Simulation summary

1. a-SiO2 (4.1 OH/nm²), C atom (in C4H13N2Si; bonded to 3 H and N; one of 4 alike) of the adsorbed product of the step O-H* + SiH(NMe2)3 → O-SiH(NMe2)2* + HNMe2, adsorbed at an areal density of 0.69/nm²: r²SCAN ΔSCF on r²SCAN+rVV10 geometries (remark: its lab check passed, but had no case like this; one small patch, and a learned potential made the glass; the surface is metastable, as it has a lower form; the product may have lower forms) C 1s BE (vs. E_vac of the adsorbate-free surface, one-point calibration to experiment) 291.30 eV